DFT results

1. porous low-k organosilicate glass (SiCOH) with two methyl groups per three Si atoms (simulated as Si27C18O45H54), one CO2 molecule, diffusion bottleneck in a single cell, its center 2.25 Å from the closest atom of the guest-free glass, closest contact d(O–H) = 2.63 Å: transition-state theory on r²SCAN+rVV10 (remark: not checked against measurements; the glass is a bond-switching model; may hold only below about 10^5 Pa; the gas only turns or shifts at the saddle; the top is approximate, as no saddle converged; uncertain by an order of magnitude or more; a real film may be far more permeable) log10 of the permeability in mol/(m s Pa) (that cell's, dilute gas, 25 °C) -11.6
2. densified a-SiO2, one NH3 molecule: transition-state theory on r²SCAN on r²SCAN+rVV10 geometries (remark: not checked against measurements; the glass is a bond-switching model; uncertain by an order of magnitude or more; a real film may be far more permeable; in some cells a lower path may be missing, or one of the path's saddles is unconfirmed, so the barrier may be too low) log10 of the permeability in mol/(m s Pa) (dilute gas, 200 °C, median over 5 cells) -30.8, log10 of the permeability in mol/(m s Pa) (dilute gas, 400 °C, median over 5 cells) -26.5, log10 of the permeability in mol/(m s Pa) (dilute gas, 900 °C, median over 5 cells) -22.0
3. Si4O5N2 in the amorphous state, one Ne atom, single-cell bottleneck in a ring containing 6 silicon, 3 nitrogen and 3 oxygen atoms, center-to-nearest-atom distance 2.05 Å in the pristine glass, closest approach 2.38 Å between Ne and O: transition-state theory on r²SCAN+rVV10 (remark: not checked against measurements; a learned potential made the glass; the top is approximate, as no saddle converged; uncertain by an order of magnitude or more; a real film may be far more permeable) log10 of the permeability in mol/(m s Pa) (that cell's, dilute gas, 25 °C) -22.2, log10 of the permeability in mol/(m s Pa) (that cell's, dilute gas, 200 °C) -19.0, log10 of the permeability in mol/(m s Pa) (that cell's, dilute gas, 400 °C) -17.4, log10 of the permeability in mol/(m s Pa) (that cell's, dilute gas, 900 °C) -15.7
4. amorphous SiOCN with 11 at.% H (Si40O40N18C10H14 model), one He atom: transition-state theory on PBE0-D3(BJ) on r²SCAN+rVV10 geometries (remark: not checked against measurements; the glass is a bond-switching model; uncertain by an order of magnitude or more; a real film may be far more permeable) log10 of the permeability in mol/(m s Pa) (dilute gas, 25 °C, median over 5 cells) -16.4, log10 of the permeability in mol/(m s Pa) (dilute gas, 200 °C, median over 5 cells) -15.2, log10 of the permeability in mol/(m s Pa) (dilute gas, 400 °C, median over 5 cells) -14.5